## α-Al$_2$O$_3$, (Y$_\text{Al}$ + Zn$_\text{Al}$) complex, charge 0, spin 1/2, about C1 symmetry, nucleus: Zn with 5 O at 1.90 to 2.24 Å, part of the defect, 2.42 Å from the atom with the most spin
PBEsol on HSE06 geometries results
⁶⁷Zn electric quadrupole coupling e²qQ/h: 22.7 MHz
net spin within the atom's Voronoi cell: 0.043 electrons

## wurtzite ZnO [P63mc], Li on Zn's site next to Li on Zn's site, charge -1, spin 1/2, about C1 symmetry, nucleus: Zn with 4 O at 1.94 to 1.99 Å, 1.99 Å from the atom with the most spin
r²SCAN on HSE06 geometries results
⁶⁷Zn electric quadrupole coupling e²qQ/h: 6.49 MHz
net spin within the atom's Voronoi cell: 0.017 electrons

## InGaZnO$_4$ [P2/m, #10], (N$_\text{O}$ + N$_\text{O}$) complex, Ga and Zn ordered in rows, charge +1, spin 1/2, on the O site with 2 Ga and 2 Zn at a mean 1.99 Å and the O site with 2 Ga and 2 Zn at a mean 1.99 Å, about C2h symmetry, nucleus: Zn with 4 O at 1.97 to 2.25 Å and 1 N at 2.29 Å, 2.29 Å from the atom with the most spin, mean of 4 alike
r²SCAN on HSE06 geometries results
⁶⁷Zn electric quadrupole coupling e²qQ/h: 17.3 MHz
net spin within the atom's Voronoi cell: 0.025 electrons

## hexagonal GaN, (In$_\text{Ga}$ + Zn$_\text{Ga}$) complex, charge 0, spin 1/2, about Cs symmetry, nucleus: Zn with 4 N at 1.98 to 2.13 Å, part of the defect, 2.13 Å from the atom with the most spin
DD-PBE0 on HSE06 geometries results
⁶⁷Zn electric quadrupole coupling e²qQ/h: 35.9 MHz
net spin within the atom's Voronoi cell: 0.040 electrons